Simulation summary

Crystal; Space group; Functional; Result
BaMg(CO3)2; R-3; r2SCAN meta-GGA; r2SCAN gap without the coupling 4.95 eV
Y2BiTeO8; No. 65; r2SCAN meta-GGA; states at the Fermi level 0.14 per eV per atom
Tl2Ho2USe6; No. 12; r²SCAN+rVV10; "nearest neighbours (Ho–Se) 2.84 Å; nearest neighbours (U–Se) 2.84 Å; nearest neighbours (Tl–Se) 3.28 Å"
La2Pd9In; Cmmm; r2SCAN meta-GGA; "permittivity at 633 nm (ε1) -4.7; permittivity at 633 nm (ε2) 23"
YAu2Zn3; No. 191; r2SCAN meta-GGA; "field gradient Vzz (Y) 7.13 ×10²¹ V/m²; field gradient's asymmetry (Y) 0.00; field gradient Vzz (Zn) 4.18 ×10²¹ V/m²; field gradient's asymmetry (Zn) 0.97; quadrupole coupling size (Zn) 12.3 MHz; highest NQR line (Zn) 3.28 MHz"
Na2ScReO6; No. 148; r²SCAN shifted to the HSE06 gap; "refractive index at 589 nm (across c) 2.46; refractive index at 589 nm (along c) 2.49"
ZrNiPtIn; No. 216; r2SCAN meta-GGA; "absorption of a small sphere in water (400 to 700 nm) 14 μm²/μm³; absorption of a small sphere in water (700 to 1350 nm) 8.6 μm²/μm³"
Sc5Sn3; No. 193; r2SCAN meta-GGA; states at Fermi level with spin-orbit coupling 0.62 per eV per atom